First-principles data

## LaBN2 (R-3m), -2.25% biaxial strain in the (10-10) plane
DFT (r2SCAN) results
calculated band gap: 3.0 eV

## Mg₃CdZr₄Zn₄ intermetallic (#107)
AM05 results
remark: doubtful: it includes the strain energy of another functional's geometry
alloy formation enthalpy from the P4/nmm parent compounds MgZrZn and CdZrZn: -16.08 meV/atom